Simulation summary

Crystal & Case & Method & Remark & Result \\
\hline
beta-silicon nitride & germanium–hafnium complex (Ge_Si–Hf_Si), net spin moment: 1 μB for charge -1, 0 μB for charge -2, metastable defect configuration for charge -1 & r2SCAN & it has rearranged away from the named sites; one charge is never the lowest (negative U); such energies were too low in their lab check & vertical optical emission energy, conduction band to defect, charge -1 before capture 1.42 eV; optical ionization energy (vertical) for electron detrapping from charge -2 4.01 eV; Eem^vert (h⁺ capture, initial q = -2) 0.98 eV; vertical photoionisation energy for hole release from charge state -1 3.57 eV \\
4H-silicon carbide & silicon–vacancy complex (Si_C–V_C), both defects at cubic (k) sites of the C sublattice, net magnetic moment 0 μB when the charge is +2 and 1 μB when it is +1 & r2SCAN & such energies were too low in their lab check & vertical optical emission energy, conduction band to defect, charge +2 before capture 1.33 eV; optical ionization energy (vertical) for electron detrapping from charge +1 2.28 eV; Eem^vert (h⁺ capture, initial q = +1) 0.33 eV; vertical photoionisation energy for hole release from charge state +2 1.27 eV \\